Q: What does ωB97M-V/SMD//B3LYP-D4 give for the second transition state in the aqueous cleavage of the Sn-O bond of Sn(OH)3-OGa(OH)2(H2O) (a cluster model of an oxide of In, Ga, Zn or Sn, such as IGZO or ITO) by H2O2 (keeping its O-O bond) (3 further explicit waters, etchant at 1 mol/L, a path on which the metal first binds the new group; at this point: H transfer)?
A: The WBI(Sn–O_leaving) is 0.36, the intrinsic atomic orbital (IAO) charge on the Sn center is 1.93 e and the IAO partial charge of the leaving oxygen atom is -0.84 e.

Task: estimate the ωB97M-V/SMD//B3LYP-D4 result for the first transition state in the aqueous cleavage of the Sn-O bond of SnF3-OSn(OH)3 (a cluster model of SnO2) by HF2⁻ (3 further explicit waters, etchant at 1 mol/L, a path on which the metal first binds the new group; at this point: Sn-F forms and H transfer).
Answer: WBI(Sn–O_leaving) 0.54, intrinsic atomic orbital (IAO) charge on the Sn center 2.10 e, IAO partial charge of the leaving oxygen atom -0.85 e and Sn-F Wiberg bond order (forming bond) 0.05

Q: What does ωB97M-V/SMD//B3LYP-D4 give for the first transition state in the aqueous cleavage of the Sn-O bond of Sn(OH)3-OGa(OH)2(H2O) (a cluster model of an oxide of In, Ga, Zn or Sn, such as IGZO or ITO) by oxalic acid (3 further explicit waters, etchant at 1 mol/L, a path on which the metal first binds the new group; at this point: Sn-O forms)?
A: The Sn-O Wiberg bond order (forming bond) is 0.06.

Q: What does ωB97M-V/SMD//B3LYP-D4 give for the second transition state in the aqueous cleavage of the Sn-O bond of Sn(OH)3-OIn(OH)2(H2O) (a cluster model of an oxide of In, Ga, Zn or Sn, such as IGZO or ITO) by H2O2 (keeping its O-O bond) (3 further explicit waters, etchant at 1 mol/L, a path on which the metal first binds the new group; at this point: Sn-O breaks)?
A: The WBI(Sn–O_leaving) is 0.05, the intrinsic atomic orbital (IAO) charge on the Sn center is 1.94 e and the IAO partial charge of the leaving oxygen atom is -0.91 e.

Q: What does ωB97M-V/SMD//B3LYP-D4 give for the second transition state in the aqueous cleavage of the Sn-O bond of Sn(OH)3-OIn(OH)2(H2O) (a cluster model of an oxide of In, Ga, Zn or Sn, such as IGZO or ITO) by HF2⁻ (3 further explicit waters, etchant at 1 mol/L, a path on which the metal first binds the new group; at this point: Sn-F forms)?
A: The WBI(Sn–O_leaving) is 0.51.